DFT results

According to r2SCAN meta-GGA, the (001) surface of CuMg3O4 in I4/mmm has a surface energy per unit area of 0.97 J/m^2.
According to r2SCAN+rVV10, a (102)-oriented surface of tetragonal Ga2BiSb in I-42d, #122 has a surface energy per unit area of 0.60 J/m^2.
According to r2SCAN meta-GGA, a (021)-oriented surface of triclinic MnFe4Ga in P-1, #2 has a surface energy per unit area of 2.04 J/m^2.
At the r2SCAN meta-GGA level, a (331)-oriented surface of cubic Cu7Ge in Fm-3m, #225 shows a surface energy per unit area of 1.52 J/m^2.
At the r2SCAN meta-GGA level, a (101)-oriented surface of chalcopyrite ZnSnP2 in I-42d, #122 shows a surface energy per unit area of 0.80 J/m^2.
At the r2SCAN meta-GGA level, a (20-1)-oriented surface of monoclinic MnIr5 in P2/m, #10 shows a surface energy per unit area of 2.39 J/m^2.
At the r2SCAN meta-GGA level, a (111)-oriented surface of double perovskite Sr2YSbO6 shows a surface energy per unit area of 1.34 J/m^2.
According to r2SCAN meta-GGA, a (11-20)-oriented surface of hexagonal MnS in P63/mmc, #194 has a surface energy per unit area of 0.63 J/m^2.